[HSE06-D3(BJ)//r2SCAN+rVV10] amorphous Si3N4 with surface densities of 4.3 NH2 and 4.3 NH per nm², bis(ethylcyclopentadienyl)ruthenium adsorbed on a full inhibitor layer of butanal (bound by butanal → C4H8O*; 0.9 per nm²), lateral cell area: 1.16 nm² (remark: not checked against measurements; one patch of a glass that a learned potential made; the slab has a lower form): non-dissociative adsorption energy (negative if bound) = -1.18 eV
[DFT-HSE06] O adatom on free-standing monolayer SnO: q at EF = E_VBM + Eg/2 = 0.00 e, most positive thermodynamically stable charge = 2 e, lowest stable charge state = -2 e
[ωB97M-V//ωB97X-D3(BJ)] intermediate in the gas-phase exchange of ligands between Ni(CH2CHCH2)2 and AlCl3 to give Ni(CH2CHCH2)Cl and Al(CH2CHCH2)Cl2, singlet state, old and new bonds both present (remark: not checked against measurements): enthalpy at 298 K with respect to the infinitely separated reactants = -113.5 kJ mol⁻¹
[r2SCAN+rVV10] M-phase (P21/c) Hf0.5Zr0.5O2 (001) film with 6 layers of metal ions and vacuum on both sides, 1 HF adsorbed on each side of the slab per 27 Å² cell, alternating Hf and Zr cation planes (remark: not checked against measurements; sensitive to the arrangement of H): average bond length of OH bonded to 2 cations on the surface with the lower vacuum level = 2.17 Å, average Bader charge q(OH) at sites with 2 nearest-neighbour cations on the face of lower vacuum level = -0.69 e
[transition-state theory on r2SCAN+rVV10] amorphous SiO2 with 4.1 OH per nm², reaction Mo(cht)(CO)3 → Mo(cht)(CO)2* + CO (Mo(cht)(CO)3 = tricarbonyl(cycloheptatriene)molybdenum) at a full inhibitor layer of trimethoxy(propyl)silane (bound by Si(nPr)(OMe)3 + H* → SiC5H13O2* + CH4O; 2.8 per nm²), less one molecule per cell,, 1.45 nm² cell, gas at 10 Pa (remark: not checked against measurements; from a constrained structure, not a true saddle; one patch of a glass that a learned potential made; the slab has a lower form; with estimated vibrations): log10 of the site-normalised net rate (s⁻¹) at 150 °C, parallel reactions not considered = -8.3, log10 of the site-normalised net rate (s⁻¹) at 250 °C, parallel reactions not considered = -6.9, log10 of the site-normalised net rate (s⁻¹) at 350 °C, parallel reactions not considered = -6.0
[LAK on r2SCAN geometries] amorphous InGaZnO4 of low density (5.24 g/cm³), O atom (bonded to 2 In and 2 Zn; 3.39 Å from the defect) at interstitial H (charge +1; as a hydroxyl; nearest metals Ga at 2.3 Å, Zn at 2.6 Å, In at 2.6 Å, Zn at 3.1 Å and Zn at 3.4 Å) (remark: such values missed their lab check; a learned potential made the glass): ¹⁷O NMR quadrupolar coupling parameter C_Q = 1.71 MHz
[DFT-r2SCAN] amorphous 2:3:1 indium-gallium-zinc oxide, O atom (bonded to 3 Ga; 2.87 Å from the defect) at interstitial H (charge -1; as H on metal; nearest metals Ga at 1.5 Å, Ga at 1.9 Å, Ga at 3.1 Å, Ga at 3.6 Å and In at 3.8 Å) (remark: not checked against measurements; a learned potential made the glass; usually not the lowest form at this charge; includes a lasting rearrangement of the glass; without the cell's charged background, about 0.2 eV higher per unit of positive charge; with the core hole its sign may differ): initial-state contribution to the O 1s binding energy shift from the average over O atoms in the defect-free film = 0.68 eV, initial-state ΔBE(O 1s) vs. the same atom without the defect = -0.18 eV
[ωB97M-V without VV10//ωB97X-D3(BJ)] gaseous LuH3, name: lutetium trihydride (remark: not checked against measurements): mean static electronic polarisability = 6.79 Å³
[r2SCAN+rVV10] clean (001) surface of C54-type TiSi2, reaction Hf(NMe2)4 → C8H23HfN4* + H* (by C-H scission; Hf(NMe2)4 = tetrakis(dimethylamido)hafnium) at a full inhibitor layer of bis(dimethylamino)dimethylsilane (bound by SiMe2(NMe2)2 → SiC4H12N* + C2H6N*; 1.3 per nm²), lateral cell area: 1.57 nm² (remark: not checked against measurements; the slab has a lower form): transition-state energy relative to the separated reactants = 0.93 eV, Ea from the adsorbed state = 1.62 eV, shift of the transition-state energy by the inhibitor, inhibited less uninhibited surface, each at its best site = 3.39 eV
[HSE06-D3(BJ)//r2SCAN+rVV10] Si(100)-(2×1), with one I on each dimer atom, etch step (*Si)2(*SiI)SiI + HI(g) → (*Si)(*SiI)SiI2 + *SiH (HI breaking the Si-Si back bond), 1.18 nm² cell (remark: r2SCAN+rVV10 missed its lab check on barriers; a lower path may exist; includes the strain of a crowded layer): energy barrier from the adsorbed reactants to the transition state = 2.80 eV, transition-state energy relative to the separated reactants = 2.50 eV, Ea,rev = 1.42 eV, overall activation energy (maximum energy increase from any state to any subsequent state) = 2.80 eV
[DFT-r2SCAN] the Σ5 (310)[001] symmetric tilt grain boundary in fluorite CoSi2 (remark: may include another fault beside the boundary; a lower structure may exist): r_void,max (void center to nearest nucleus) = 2.49 Å
[rev-vdW-DF2] scission of CH2CCHC(CH2)O* into CH2CCHCCH2* and O* on the (011) face of PtSi terminated by Si (axes b < a < c): C-O separation at the saddle point for the dissociating bond = 2.10 Å, imaginary frequency of the transition state (magnitude, rigid slab) = 315 cm⁻¹, Q_ads^TS (Bader, net) = -2.23 e, zero-point energy contribution to the forward activation barrier = -0.12 eV